Computed values

Mo substituting for Ta in TaWSi (Pnma) (1 in 8) was studied in r²SCAN+SOC, where its electronic DOS in a window of about ±0.4 eV centered on the Fermi energy equals 0.559 states/eV per atom.

Within r²SCAN+SOC, a neutral Sc vacancy in ScRhPt2 (P4/mmm) (32-atom cell) is found to have an electronic DOS in a window of about ±0.4 eV centered on the Fermi energy of 0.821 states/eV per atom.

Within HSE06, a neutral Pd vacancy (12-fold site) in Pd6Cu2Ge (P-62m) (27-atom cell, from the pure elements) (remark: doubtful: it includes the strain energy of another functional's geometry) is found to have a formation energy E$_{f}$ of 1.49 eV.

Within PBEsol, V$_{4}$MgO$_{10}$ (Amm2, No. 38) is found to have an electronic DOS in a window of about ±0.4 eV centered on the Fermi energy of 0.231 states/eV per atom, a spin polarisation near the Fermi level of 83.08 % and a max. atomic spin moment m$_{s}$ of 0.530 μ_B.

Ca substituting for K in KNbO3 (P4mm) (1 in 8) was studied in PBEsol, where its cell length a equals 3.984 Å and its average distance from the dopant site to its 12 nearest neighbors equals 2.756 Å.

Within PBEsol+DMFT, Pt$_{Al}$ in Heusler AlFe$_{2}$Mn (Fm$\bar{3}$m, No. 225) (x_Pt = 25%) (remark: not the ground state) is found to have a maximum long-time d-shell magnetic moment in the paramagnetic phase of 2.521 μ_B and a largest equal-time local magnetic moment of any d shell of 2.931 μ_B.

Within HSE06, Zn$_{3}$MgTe$_{4}$(11$\bar{2}$0) (P3m1, No. 156) (4.3 Å thick film) is found to have a conduction band minimum below the vacuum level of 2.66 eV.

Within vdW-DF3-opt1, Sc$_{Al}$ (site 2 of 3) in Al$_{6}$Fe (Cmcm, No. 63) (substituted fraction x = 1/24) is found to have an electronic DOS in a window of about ±0.4 eV centered on the Fermi energy of 0.350 states/eV per atom.

AlCu$_{2}$Pt(100) (I$\bar{4}$m2, No. 119) (3.7 Å thick film) was studied in PBEsol, where its electron work function equals 4.68 eV.

Within r2SCAN, In substituting for Si (site 1 of 5) in Sn3Si5Ge8 (P3m1) (1 in 15) is found to have a substitution energy of 0.13 eV.

TaBa$_{2}$S$_{2}$Se$_{2}$ (I4/mmm, No. 139) was studied in PBEsol, where its incompressibility equals 66 GPa.

Mg5In (Amm2) was studied in vdW-DF, where its computed energy band gap equals 0.00 eV.

Within PBEsol, AuGa$_{3}$Y$_{4}$ (Cm, No. 8) (remark: doubtful: the cell and its end members may not have kept one structure) is found to have an enthalpy of mixing ΔH$_{mix}$ from the Cmcm end members YGa and YAu of 34.25 meV atom⁻¹.

The (010) surface of Rb2NaMnO4 (P21/m) (14.9 Å film) was studied in r2SCAN, where its max. atomic spin moment m$_{s}$ equals 1.548 μ_B.

Within LDA, Al$_{2}$Ga$_{5}$P$_{3}$Sb$_{4}$ (Cm, No. 8) is found to have a computed electronic gap between occupied and empty levels of 0.000 eV.

Se$_{Si}$ (site 2 of 2) in alpha-SrSiO$_{3}$ (C2/c, No. 15) (substituted fraction x = 1/6) was studied in r2SCAN, where its cell length a equals 12.14 Å, its unit-cell parameter b equals 7.109 Å, its c-axis lattice parameter equals 11.14 Å, its average distance from the dopant site to its 4 nearest neighbors equals 1.830 Å and its change in average atomic volume equals 0.605 %.